Calculated properties

Within HSE, v_{Zr} in m-zirconium(IV) oxide (charge -3, spin 1/2, about C1 symmetry, nucleus: O with 2 Zr at 2.06 to 2.12 Å and 1 O at 2.20 Å, with the most spin) (remark: this charge is never the stable one) is found to have a principal ¹⁷O hyperfine value (smallest in size) of 75.2 MHz, a principal ¹⁷O hyperfine value (middle in size) of 78.0 MHz, a principal ¹⁷O hyperfine value (largest in size) of -285 MHz and a core-polarization part of the isotropic ¹⁷O hyperfine coupling of 104 MHz. Within HSE, B on Si's site next to interstitial H in α-quartz SiO2 (P3221) (charge -1, spin 1/2, about C1 symmetry, nucleus: O with 1 B at 1.47 Å and 1 Si at 1.58 Å, 2.21 Å from the atom with the most spin) (remark: this charge is never the stable one) is found to have a principal ¹⁷O hyperfine value (smallest in size) of -13.0 MHz, a principal ¹⁷O hyperfine value (middle in size) of -13.1 MHz, a principal ¹⁷O hyperfine value (largest in size) of -34.4 MHz and a core-polarization part of the isotropic ¹⁷O hyperfine coupling of 5.32 MHz. Ta_{Hf} in m-hafnium(IV) oxide (charge 0, spin 1/2, about C1 symmetry, nucleus: O with 2 Hf at 2.04 to 2.14 Å and 1 Ta at 2.05 Å, 2.05 Å from the atom with the most spin) was studied in HSE, where its principal ¹⁷O hyperfine value (smallest in size) equals -2.82 MHz, its principal ¹⁷O hyperfine value (middle in size) equals 7.02 MHz, its principal ¹⁷O hyperfine value (largest in size) equals 7.40 MHz and its core-polarization part of the isotropic ¹⁷O hyperfine coupling equals 0.84 MHz. V_{Zn}-N_{O} in zinc monoxide (charge -2, spin 1/2, about Cs symmetry, nucleus: O with 3 Zn at 1.88 Å, 3.64 Å from the atom with the most spin) was studied in HSE, where its principal ¹⁷O hyperfine value (smallest in size) equals -0.41 MHz, its principal ¹⁷O hyperfine value (middle in size) equals -0.41 MHz, its principal ¹⁷O hyperfine value (largest in size) equals -2.89 MHz and its core-polarization part of the isotropic ¹⁷O hyperfine coupling equals 0.53 MHz. Within HSE, Cu_{In} in bixbyite diindium trioxide (Ia-3) (charge -1, spin 1/2, on the In site with 6 O at a mean 2.19 Å, about C2 symmetry, nucleus: O with 3 In at 2.13 to 2.18 Å and 1 Cu at 2.17 Å, 2.17 Å from the atom with the most spin, mean of 2 alike) is found to have a principal ¹⁷O hyperfine value (smallest in size) of -16.1 MHz, a principal ¹⁷O hyperfine value (middle in size) of -16.1 MHz, a principal ¹⁷O hyperfine value (largest in size) of -42.2 MHz and a core-polarization part of the isotropic ¹⁷O hyperfine coupling of 6.78 MHz. V_{Ga}-Si_{Ga} in beta-gallium sesquioxide (C2/m) (charge -1, spin 1/2, on the Ga site with 4 O at a mean 1.84 Å and the Ga site with 4 O at a mean 1.84 Å, about Cs symmetry, nucleus: O with 4 Ga at 1.87 to 2.12 Å, 2.56 Å from the atom with the most spin, mean of 2 alike) was studied in HSE (remark: this charge is never the stable one), where its principal ¹⁷O hyperfine value (smallest in size) equals 0.24 MHz, its principal ¹⁷O hyperfine value (middle in size) equals 0.47 MHz, its principal ¹⁷O hyperfine value (largest in size) equals -22.0 MHz and its core-polarization part of the isotropic ¹⁷O hyperfine coupling equals 5.91 MHz. Within HSE, a vacancy of O next to a vacancy of O in hexagonal La2O3 (P-3m1) (charge -3, spin 3/2, on the O site with 4 La at a mean 2.39 Å and the O site with 4 La at a mean 2.39 Å, about C2h symmetry, nucleus: O with 4 La at 2.31 to 2.42 Å, 2.4 Å from the atom with the most spin, mean of 4 alike) (remark: the ground state is unsure) is found to have a principal ¹⁷O hyperfine value (smallest in size) of 0.91 MHz, a principal ¹⁷O hyperfine value (middle in size) of -1.32 MHz, a principal ¹⁷O hyperfine value (largest in size) of -3.27 MHz and a core-polarization part of the isotropic ¹⁷O hyperfine coupling of 1.35 MHz. V_{Zn}-v_{Zn} in indium gallium zinc oxide (P2/m) (Ga and Zn ordered in rows, charge -1, spin 1/2, about C1 symmetry, nucleus: O with 1 O at 1.31 Å and 1 Ga at 2.00 Å, 1.31 Å from the atom with the most spin) was studied in HSE, where its principal ¹⁷O hyperfine value (smallest in size) equals 35.2 MHz, its principal ¹⁷O hyperfine value (middle in size) equals 40.8 MHz, its principal ¹⁷O hyperfine value (largest in size) equals -208 MHz and its core-polarization part of the isotropic ¹⁷O hyperfine coupling equals 68.1 MHz. Within HSE, B_{Mg} in magnesium monoxide (charge 0, spin 1/2, about C3v symmetry, nucleus: O with 5 Mg at 1.96 to 2.06 Å, 2.76 Å from the atom with the most spin, mean of 3 alike) is found to have a principal ¹⁷O hyperfine value (smallest in size) of -37.1 MHz, a principal ¹⁷O hyperfine value (middle in size) of -37.2 MHz, a principal ¹⁷O hyperfine value (largest in size) of -51.1 MHz and a core-polarization part of the isotropic ¹⁷O hyperfine coupling of 2.95 MHz. A vacancy of Ge next to interstitial O in diamond-cubic Ge (Fd-3m) (at the measured lattice, charge -1, spin 1/2, about Cs symmetry, nucleus: O with 2 Ge at 1.84 Å, part of the defect, 2.89 Å from the atom with the most spin) was studied in HSE (remark: probably depends on the cell's size; sensitive to the k-mesh; rough, as it's sensitive to the k-mesh), where its principal ¹⁷O hyperfine value (smallest in size) equals -0.56 MHz, its principal ¹⁷O hyperfine value (middle in size) equals -1.81 MHz, its principal ¹⁷O hyperfine value (largest in size) equals -10.9 MHz and its core-polarization part of the isotropic ¹⁷O hyperfine coupling equals 3.22 MHz. Within HSE, interstitial O in α-Al2O3 (R-3c) (charge +2, spin 1, about C1 symmetry, nucleus: O with 4 Al at 1.88 to 2.02 Å, 3.48 Å from the atom with the most spin) (remark: a lower, rearranged state exists; the ground state is unsure) is found to have a principal ¹⁷O hyperfine value (smallest in size) of -0.90 MHz, a principal ¹⁷O hyperfine value (middle in size) of -1.03 MHz, a principal ¹⁷O hyperfine value (largest in size) of -7.61 MHz and a core-polarization part of the isotropic ¹⁷O hyperfine coupling of 1.71 MHz. V_{N}-O_{N} in aluminium nitride (charge +1, spin 1/2, about Cs symmetry, nucleus: O with 4 Al at 1.90 to 1.99 Å, part of the defect, 1.99 Å from the atom with the most spin) was studied in HSE, where its principal ¹⁷O hyperfine value (smallest in size) equals -98.2 MHz, its principal ¹⁷O hyperfine value (middle in size) equals -99.1 MHz, its principal ¹⁷O hyperfine value (largest in size) equals -122 MHz and its core-polarization part of the isotropic ¹⁷O hyperfine coupling equals 4.45 MHz.